Computed values

## amorphous phase of In-Ga-Zn-O with 2:2:1 cation stoichiometry, In atom (bonded to 6 O; 3.36 Å from the defect) at interstitial H (charge -1; as H on metal; nearest metals Ga at 1.6 Å, In at 2.5 Å, Zn at 3.3 Å, Zn at 3.3 Å and In at 3.3 Å)
LAK on r²SCAN geometries results
remark: such values missed their lab check, which had only other elements; a learned potential made the glass; usually not the lowest form at this charge; the sign means little, as η is near 1
¹¹⁵In quadrupolar coupling constant C_Q: -263 MHz

## clean (110) surface of tungsten, reaction Mo(MeCp)(CO)2(NO) → Mo(MeCp)(CO)(NO)* + CO* (Mo(MeCp)(CO)2(NO) = dicarbonyl(methylcyclopentadienyl)(nitrosyl)molybdenum), in-plane cell area 1.13 nm²
optB88-vdW//r²SCAN+rVV10 results
remark: not checked against measurements
ΔE_rxn (separated reactants → adsorbed products): -5.94 eV

## the reaction MoO2Br2* → MoO2Br* + Br* on Mo(110) precovered with 10.7 O per nm², 1.12 nm² cell
harmonic transition-state theory on RPBE//rev-vdW-DF2 results
remark: the layer rearranges into a higher form than its reference, and a lower one may exist; the layer has a lower arrangement that the search missed; the barrier may be too high, as the path starts above the reactants' lowest state
common logarithm of the rate constant of the back reaction in s⁻¹ per site, at 300 °C and unit coverages: 1.4

## gas-phase IrBr homolysis to Ir and Br
CCSD(T)//ωB97X-D3(BJ) results
remark: not checked against measurements; includes a large, rough spin-orbit shift
bond dissociation energy at 0 K: 2.99 eV

## diamond cubic Si [Fd-3m, #227], Ni at a substitutional site, charge +1, spin 1/2, about C3v symmetry, nucleus: Si with 1 Ni at 2.29 Å and 3 Si at 2.35 to 2.39 Å, 2.29 Å from the atom with the most spin, mean of 3 alike
PBEsol on HSE06 geometries results
remark: sensitive to the k-mesh
site spin magnetisation (Voronoi-cell integration): 0.034 electrons

## amorphous phase of In-Ga-Zn-O with 1:1:4 cation stoichiometry, In atom (with a share of the trapped electrons; neighbours O at 2.14 and 2.20 Å; nearest metal Zn at 2.62 Å; 3.81 Å from the defect) at an O vacancy holding one H (charge -1; as H on metal; the missing O was bonded to 1 Ga and 2 Zn; nearest metals Ga at 1.9 Å, Zn at 2.0 Å, Zn at 2.5 Å, Zn at 3.5 Å and Zn at 3.6 Å)
DFT (r2SCAN) results
remark: such values missed their lab check, which had only other elements; a learned potential made the glass; metals trap two of the electrons, and in HSE06 such forms are almost never as stable as charge +1; includes a lasting rearrangement of the glass
¹¹⁵In quadrupolar coupling constant C_Q: 470 MHz
quadrupolar asymmetry: 0.72

## N occupying the oxygen site in amorphous 2:1:3 In-Ga-Zn oxide, O site with d(O–Ga) = 1.87 Å and d(O–Zn) = 1.97, 2.02, 2.20 Å in the defect-free cell, εF at CBM, μ = ½E(N2) and ½E(O2)
HISS results
remark: a learned potential made the glass; not checked against measurements, and a related check on crystals missed; a single hole may be bound too weakly; one site in one model
formation energy in charge state 0: 4.98 eV

## atomic H adsorbed on AlN(10-10), with one F on each top Al and one H on each top N, 1.08 adsorbates per nm²
r²SCAN+rVV10 results
remark: not checked against measurements
adsorption energy (negative if bound): -0.11 eV
adsorption energy with respect to 1/2 H2(g): 2.23 eV